{"formula": "free-standing (001) slab of monoclinic (P21/c) Hf0.5Zr0.5O2 with 8 cation layers", "case": "Hf and Zr in alternate planes, with 2 × (O replaced by 2 F) on each face per 27 Å² cell", "xc": "r2SCAN+rVV10", "remark": "not checked against measurements", "mean bond length of F bound to 1 cation (at the face with the higher vacuum level) [Å]": 1.89, "mean Bader charge of F bound to 1 cation (at the face with the higher vacuum level) [e]": -0.65, "average metal–fluorine bond distance for F bonded to 2 cations on the side with the higher vacuum level [Å]": 2.09, "average Bader charge of F bonded to 2 cations at the surface with the higher vacuum level [e]": -0.74, "average metal–oxygen bond distance for O bonded to 3 cations on the side with the higher vacuum level [Å]": 2.10, "average Bader charge of O bonded to 3 cations at the surface with the higher vacuum level [e]": -1.30}
{"formula": "isolated slab with 8 metal-atom layers built from bulk ferroelectric Pca21 HfO2 in the (101) orientation", "case": "polar axis c, with 2 × (O replaced by 2 F) on each face per 36 Å² cell", "xc": "r2SCAN+rVV10", "remark": "not checked against measurements; it may have no barrier to the lower form; only metastable", "mean bond length of F bound to 1 cation (at the polarization's positive face) [Å]": 1.89, "mean Bader charge of F bound to 1 cation (at the polarization's positive face) [e]": -0.67, "⟨M–F⟩ bond length of 2-coordinated F at the positive polar (P⁺) termination [Å]": 2.13, "mean Bader charge q_B of μ_2-F at the surface on the positive side of the polarization [e]": -0.77, "⟨M–F⟩ bond length of 3-coordinated F at the positive polar (P⁺) termination [Å]": 2.26, "mean Bader charge q_B of μ_3-F at the surface on the positive side of the polarization [e]": -0.78}
{"formula": "a free-standing (011) film of 12 cation layers cut from polar orthorhombic (Pca21) ZrO2", "case": "polar axis c, with 1 × (F⁻ added on the positive face and O replaced by F on the negative face) per 38 Å² cell", "xc": "r2SCAN+rVV10", "remark": "not checked against measurements", "mean bond length of F bound to 1 cation (at the polarization's positive face) [Å]": 1.91, "mean Bader charge of F bound to 1 cation (at the polarization's positive face) [e]": -0.70, "⟨M–O⟩ bond length of 2-coordinated O at the positive polar (P⁺) termination [Å]": 1.99, "mean Bader charge q_B of μ_2-O at the surface on the positive side of the polarization [e]": -1.25, "⟨M–O⟩ bond length of 3-coordinated O at the positive polar (P⁺) termination [Å]": 2.11, "mean Bader charge q_B of μ_3-O at the surface on the positive side of the polarization [e]": -1.30}
{"formula": "a free-standing (110) film of 4 cation layers cut from rutile (P42/mnm) TiO2", "case": "2×1 cell, with 2 × (O replaced by 2 F) on each face per 38 Å² cell", "xc": "r2SCAN+rVV10", "remark": "not checked against measurements", "average bond length of surface F bonded to 1 cation [Å]": 1.75, "average Bader charge of surface F bonded to 1 cation [e]": -0.56, "mean bond length of surface fluorine with 2 cation neighbours [Å]": 1.98, "average Bader charge of 2-fold coordinated surface F [e]": -0.69, "mean bond length of surface oxygen with 3 cation neighbours [Å]": 1.96, "average Bader charge of 3-fold coordinated surface O [e]": -1.18}
{"formula": "a free-standing (01-12) film of 8 cation layers cut from α (corundum, R-3c) Al2O3", "case": "indexed on a 4.8 × 4.8 × 13.0 Å cell, with 2 HF taken up on each face per 24 Å² cell", "xc": "r2SCAN+rVV10", "remark": "not checked against measurements", "average bond length of surface F bonded to 1 cation [Å]": 1.68, "average Bader charge of surface F bonded to 1 cation [e]": -0.85, "mean bond length of surface oxygen with 4 cation neighbours [Å]": 1.91, "average Bader charge of 4-fold coordinated surface O [e]": -1.68, "mean surface M–(μ_3-OH) distance [Å]": 1.95, "average Bader charge of surface OH bonded to 3 cations [e]": -0.85}
{"formula": "substrate-free (100) film of beta-Ga2O3 (C2/m) made up of 6 cationic layers", "case": "indexed on a 12.2 × 3.0 × 5.8 Å cell, 2×1 cell, with 1 × (O replaced by 2 F) on each face per 35 Å² cell", "xc": "r2SCAN+rVV10", "remark": "not checked against measurements", "average bond length of surface F bonded to 1 cation [Å]": 1.76, "average Bader charge of surface F bonded to 1 cation [e]": -0.72, "mean bond length of surface fluorine with 2 cation neighbours [Å]": 2.02, "average Bader charge of 2-fold coordinated surface F [e]": -0.77, "mean bond length of surface oxygen with 3 cation neighbours [Å]": 1.90, "average Bader charge of 3-fold coordinated surface O [e]": -1.26}
{"formula": "unsupported w-AlN(0001) film (P6_3mc, 4 cation layers)", "case": "2×2 cell, with 3 × (F⁻ added on the positive face and H⁺ added on the negative face) per 33 Å² cell", "xc": "r2SCAN+rVV10", "remark": "not checked against measurements", "mean bond length of F bound to 1 cation (at the polarization's positive face) [Å]": 1.66, "mean Bader charge of F bound to 1 cation (at the polarization's positive face) [e]": -0.86, "⟨M–F⟩ bond length of 2-coordinated F at the positive polar (P⁺) termination [Å]": 1.91, "mean Bader charge q_B of μ_2-F at the surface on the positive side of the polarization [e]": -0.89, "⟨M–N⟩ bond length of 4-coordinated N at the positive polar (P⁺) termination [Å]": 1.89, "mean Bader charge q_B of μ_4-N at the surface on the positive side of the polarization [e]": -2.39}
{"formula": "free-standing fluorite (Fm-3m) CeO2(111) slab with 5 cation layers", "case": "with 1 × (O replaced by 2 F) on each face per 51 Å² cell", "xc": "r2SCAN+rVV10", "remark": "not checked against measurements", "average bond length of surface F bonded to 1 cation [Å]": 2.05, "average Bader charge of surface F bonded to 1 cation [e]": -0.65, "mean bond length of surface fluorine with 3 cation neighbours [Å]": 2.51, "average Bader charge of 3-fold coordinated surface F [e]": -0.79, "mean bond length of surface oxygen with 3 cation neighbours [Å]": 2.29, "average Bader charge of 3-fold coordinated surface O [e]": -1.14}